Calculated properties

Dilute N replacing O (N_O) in Ti2Bi2Sr2OF2 (I4/mmm) was studied in r2SCAN (remark: with a chemical potential of -5.67 eV for the replaced atom), where its heat of solution from its element equals -3.21 eV.
Within r2SCAN, a dilute Al solute in SrNi4Sn2 (I4/mcm) (remark: it replaces Sn; with a chemical potential of -0.54 eV for the replaced atom) is found to have a heat of solution from its element of -0.72 eV.
Within r2SCAN, a dilute Al solute in Mo2C (Pbcn) (remark: it replaces Mo; with a chemical potential of -0.08 eV for the replaced atom) is found to have a heat of solution from its element of 0.27 eV.
Within r2SCAN, a dilute Mo solute in PdIrB (Fdd2) (remark: it replaces Pd; with a chemical potential of -0.4 eV for the replaced atom) is found to have a heat of solution from its element of 0.18 eV.
A dilute V solute in Tm6Cu16Al7 (Fm-3m) was studied in r2SCAN (remark: it replaces Cu; with a chemical potential of -0.22 eV for the replaced atom), where its heat of solution from its element equals 0.60 eV.
Within r2SCAN, a dilute Cu solute in Er (P63/mmc) (remark: it replaces Er) is found to have a heat of solution from its element of 1.18 eV, a heat of solution at saturation of 1.78 eV and a change of volume of -24.0 Å³ per solute atom.
Within r2SCAN, a dilute Mn solute in L10 PtFe (remark: it replaces Fe; with a chemical potential of -0.43 eV for the replaced atom) is found to have a heat of solution from its element of -1.04 eV.
Within r2SCAN, a dilute Ir solute in cubic NbN (remark: it replaces N; with a chemical potential of -1.78 eV for the replaced atom) is found to have a heat of solution from its element of 3.18 eV.
Within r2SCAN, a dilute Hf solute in La2Zn6Ge3 (P-62m) (remark: it replaces La; with a chemical potential of -2.62 eV for the replaced atom) is found to have a heat of solution from its element of 0.24 eV.
A dilute S solute in Ni21Ta2B6 (Fm-3m) was studied in r2SCAN (remark: it replaces Ta; with a chemical potential of -1.81 eV for the replaced atom), where its heat of solution from its element equals -0.30 eV.
Within r2SCAN, a dilute Cu solute in Pd3B (Pnma) (remark: it replaces Pd; with a chemical potential of -0.23 eV for the replaced atom) is found to have a heat of solution from its element of 0.15 eV.
A dilute As solute in V2GaC (P63/mmc) was studied in r2SCAN (remark: it replaces Ga; with a chemical potential of -0.66 eV for the replaced atom), where its heat of solution from its element equals -0.55 eV.
Within r2SCAN, a dilute B solute on Ge's site in V5Ge3 (I4/mcm) (remark: with a chemical potential of -0.61 eV for the replaced atom) is found to have a heat of solution from its element of -0.81 eV.
A dilute As solute in B20 MnGe was studied in r2SCAN (remark: it replaces Ge; with a chemical potential of 0.0 eV for the replaced atom), where its heat of solution from its element equals -0.13 eV.
A dilute Cu solute in epsilon-HfH2 (I4/mmm) was studied in r2SCAN (remark: it replaces Hf; with a chemical potential of -0.38 eV for the replaced atom), where its heat of solution from its element equals 2.16 eV.
Within r2SCAN, a dilute Rh solute in fcc Pd (remark: it replaces Pd) is found to have a heat of solution from its element of 0.17 eV, a heat of solution at saturation of 0.17 eV, a change of volume of -0.7 Å³ per solute atom and a solute moment of 1.4 μB.